{"compound": "tetragonal Pb₂SnZrO₆", "space_group": "P4/mmm, #123", "system": "P = 12 GPa", "method": "PBE", "volume [Å³/atom]": 14}
{"compound": "SnSi4", "space_group": "Cm", "system": "-2.4% biaxial strain in the (001) plane", "method": "PBEsol", "longest distance from Sn to its first shell of neighbours [Å]": 2.584, "strain normal to the (001) plane [%]": 1.251}
{"compound": "monoclinic ordered Y₃Sc₀.₅Al₀.₅N₄", "space_group": "C2/m, #12", "system": "(001) plane strained biaxially by +1%", "method": "PBE", "calculated band gap [eV]": 0.2}
{"compound": "rhombohedral MnZnO₃", "space_group": "R32, #155", "system": "(0001) plane strained biaxially by +3%", "method": "AM05", "calculated band gap [eV]": 1.1}
{"compound": "Hf₂CSn MAX phase", "method": "r²SCAN", "lowest optical phonon at the zone centre (negative if imaginary) [cm⁻¹]": 53.45}
{"compound": "orthorhombic Sc₅InN₆", "space_group": "Cmmm, #65", "system": "(001) plane strained biaxially by -3%", "method": "PBEsol", "longest distance from Sc to its first shell of neighbours [Å]": 2.293, "strain normal to the (001) plane [%]": 1.951}
{"compound": "orthorhombic CsCNS", "space_group": "Pnma, #62", "method": "PBEsol", "hole mass (harmonic mean over directions) [m_e]": 4.346}
{"compound": "wurtzite silicon carbide", "method": "GW (G₀W₀@PBE)", "calculated band gap [eV]": 3.2, "lab value": "band gap 3.3 eV (2H)"}
{"compound": "tetragonal ordered Sn₀.₅Ge₂.₅V₂", "space_group": "I-4, #82", "method": "LDA", "remark": "doubtful: it includes the strain energy of another functional's geometry", "energy of formation [eV/atom]": 0.2}
{"compound": "iron selenide", "system": "two-dimensional structure, in-plane ε_xx = ε_yy = -1.6%", "method": "PBEsol", "remark": "doubtful", "density of states within about 0.2 eV of the Fermi level [states/eV per atom]": 0.732, "energy relative to the unstrained cell [meV/atom]": 4.990, "mean in-plane stress, positive in tension [N/m]": -1.333}
{"compound": "Cd2SeTe", "space_group": "R-3m", "system": "+1.2% biaxial strain in the (0001) plane", "method": "PBEsol", "strain normal to the (0001) plane [%]": -1.277}
{"compound": "tetragonal ordered SnTe₀.₅S₀.₅", "space_group": "P4/mmm, #123", "method": "CHGNet 0.3.0 (machine-learned potential)", "volume [Å³/atom]": 29}
{"compound": "orthorhombic hafnium germanate", "space_group": "Pmn2₁, #31", "system": "constrained to the HfTiO₄ lattice", "method": "PBEsol", "mean electron mass [m_e]": 0.66}
{"compound": "rhombohedral ordered Na₀.₆Li₀.₄F", "space_group": "R-3m, #166", "system": "uniaxial [0001] strain of +4.5%, laterally clamped", "method": "PBEsol", "energy relative to the unstrained cell [meV/atom]": 6.195, "uniaxial stress, positive in tension [GPa]": 4.786}
{"compound": "tetragonal ordered Ge₀.₅Sn₀.₅O₂", "space_group": "P-4m2, #115", "method": "MACE-MPA-0 (machine-learned potential)", "volume [Å³/atom]": 11}
{"compound": "MnRh2Sn", "space_group": "Fm-3m", "system": "on the lattice of MnRh2Ge", "method": "PBE", "density of states within about 0.2 eV of the Fermi level [states/eV per atom]": 0.488, "mean Fermi velocity [10⁵ m/s]": 4.219, "spin polarisation near the Fermi level [%]": -3.95, "largest spin moment on one atom [μB]": 3.611}